First-principles data

Sc₂Pt₂Ga (1 0 0) in Immm, film 8.5 angstroms in thickness / mBEEF / density of states within about 0.2 eV of the Fermi energy 0.704 states/eV per atom